Compound & Space group & Theory & Average DOS within approximately ±0.4 eV of the Fermi level [states/eV per atom] \\
\hline
CaRu₂C₂ & I4/mmm, #139 & HSE06 & 0.258 \\